Computed values

When Sr2BiTaO6 (space group Pmm2) is calculated with vdW-DF2, the cell volume per atom is 18 Å³/atom. We ran r2SCAN+D3(BJ) on trigonal InGa₂P₂As (space group P3m1) and found that its hole effective mass (harmonic mean over directions) is 0.179 m0. We ran PET-MAD-S 1.6 (machine-learned potential) on trigonal Sc₂InN₃ (space group P-3m1) and found that its isotropic shear modulus μ (Hill approximation) is 129.2 GPa, its E_Hill is 317.0 GPa, its stiffness matrix element C11 is 394.6 GPa, its stiffness matrix element C12 is 101.7 GPa, its stiffness matrix element C13 is 88.50 GPa and its stiffness matrix element C33 is 395.4 GPa. When rhombohedral Li₂VNbO₆ (space group R3) is calculated with WC, the cell volume per atom is 10 Å³/atom. We ran DFT-LDA on tetragonal Sn₂SSe (space group P4/mmm) (on the lattice of Pb2SSe) and found that its calculated energy gap is 0.0 eV. When monoclinic W₄Mo₂Ir₃Ag₃ (space group Pm) is calculated with GGA-PBEsol, the near-Fermi-level density of states (DOS, window half-width ≈ 0.4 eV) is 0.641 states/eV per atom. We ran PET-MAD-S 1.6 (machine-learned potential) on tetragonal Hf₂Ag (space group I4/mmm) and found that its cell volume per atom is 20 Å³/atom. We ran SevenNet-0 (machine-learned potential) on CuAu-ordered Ga₂PAs (-3% biaxial strain in the (001) plane) and found that its elastic strain energy is 11.73 meV atom⁻¹ and its mean in-plane stress σ∥ (positive = tensile) is -2.859 GPa. We ran r²SCAN on Pt2SbAs (space group P-6m2) (-1% biaxial strain in the (0001) plane) (remark: doubtful) and found that its mean Fermi speed is 6.672 10⁵ m/s. When tetragonal NaCa₂Nb₃O₁₀ (space group P4/mmm) is calculated with HSE06@PBE, the calculated lowest direct band-gap energy E_dir is 4.032 eV. We ran GGA-PBEsol on monoclinic Hf₂Zr₃N₅ (space group C2/m) (-1.2% biaxial strain in the (010) plane) and found that its cell volume per atom is 11 Å³/atom. Measurements on CuBr (F-43m) find a formation enthalpy of -25 kcal/mol, or -0.542 eV/atom (298 K). We ran PET-MAD-S 1.6+D3(BJ) (machine-learned potential) on CuBr-IV and found that its formation energy per atom is -0.4 eV per atom. We ran PBE0 on cotunnite-type BaI₂ (+1.5% uniaxial strain along [100]) and found that its calculated energy gap is 5.1 eV. We ran PBE+D3(BJ) on monoclinic In₄SeS₃ (space group Pm) (remark: without LO-TO splitting) and found that its maximum zone-center phonon frequency (no LO-TO splitting) is 307 1/cm. When monoclinic TiCl₄ (space group P2/c) (on the lattice of ZrCl4) is calculated with DFT-LDA, the calculated energy gap is 2.3 eV. We ran GGA-PBE on cubic Lu₆AuCd (space group Pm-3) (at 2 GPa) and found that its calculated energy gap is 0.0 eV. We ran HSEsol on tetragonal WVN₂ (space group P4/mmm) and found that its calculated energy gap is 0.0 eV. We ran r²SCAN on tetragonal ZrTi₄N₅ (space group I4/m) (-1% biaxial strain in the (001) plane) and found that its strain perpendicular to the (001) plane is 0.426 %. When rhombohedral ScGaSe₂Te (space group R3m) is calculated with rev-vdW-DF2 (remark: doubtful: the gap is so narrow that the bands may be crossed or inverted), the calculated lowest direct band-gap energy E_dir is 1.164 eV. When cubic Cu₂AuAl (space group Fm-3m) (at 2.5 GPa) is calculated with EAM (force field) (remark: without LO-TO splitting), the maximum zone-center phonon frequency (no LO-TO splitting) is 253 1/cm. When tetragonal RuRhCo₂ (space group P4/mmm) is calculated with PET-OMat-S (machine-learned potential), the stiffness matrix element C44 is 176.5 GPa, the Poisson's ratio (Hill) is 0.216, the aggregate compressional wave velocity VP is 5.532 km/s, the isotropic aggregate VS is 3.331 km/s and the θD from elastic constants is 475.2 K. We ran GGA-PBEsol on monoclinic PbCdSe₂O₆ (space group Pm) and found that its calculated lowest direct band-gap energy E_dir is 3.044 eV. When orthorhombic Zr₃HfO₈ (space group Pmm2) is calculated with r²SCAN, the unit-cell parameter a is 3.593 Å, the lattice constant b is 7.184 Å, the c-axis lattice parameter is 5.212 Å, the ρ is 7.160 g/cm³, the mean distance to the closest neighbouring atom is 2.068 Å and the min. O–1NN distance is 2.058 Å. We ran GGA-PBE on hexagonal NbAsI (space group P-6m2) (on the lattice of NbPI) and found that its near-Fermi-level density of states (DOS, window half-width ≈ 0.2 eV) is 1.224 states/eV per atom. When monoclinic Hf₂S₃Se (space group Cm) is calculated with PBE+D3(BJ), the ρ is 6.656 g/cm³, the mean distance to the closest neighbouring atom is 2.546 Å, the unit-cell parameter a is 12.43 Å, the lattice constant b is 3.537 Å, the c-axis lattice parameter is 6.126 Å and the β (conventional cell) is 99.69 deg. When trigonal CdHgZn₆S₈ (space group P3m1) (+4.5% shear strain between [11-20] and [1-100]) is calculated with GGA-PBE, the hole effective mass (harmonic mean over directions) is 0.479 m0. We ran revTPSS on rhombohedral LaInSeTe (space group R3m) and found that its CBM effective mass is 0.66 m0. When cubic Ru₄C (space group Pm-3m) is calculated with GGA-PBE, the electronic density of states at the Fermi level N(EF) is 1.233 states/eV per atom. We ran MACE-MPA-0 (machine-learned potential) on HfZrO4 (space group P4/mmm) and found that its formation energy per atom is -3.6 eV per atom. We ran r²SCAN on Al3As2Sb (space group I-4m2) (remark: doubtful) and found that its CBM effective mass is 0.34 m0. We ran GW (G₀W₀@LDA) on tetragonal AlTaO₄ (space group P-4m2) and found that its calculated energy gap is 4.9 eV. When orthorhombic In₃Al₃P₃Sb₂As (space group Aem2) is calculated with r²SCAN, the ρ is 4.457 g/cm³, the mean distance to the closest neighbouring atom is 2.502 Å, the unit-cell parameter a is 12.82 Å, the lattice constant b is 8.341 Å and the c-axis lattice parameter is 11.66 Å.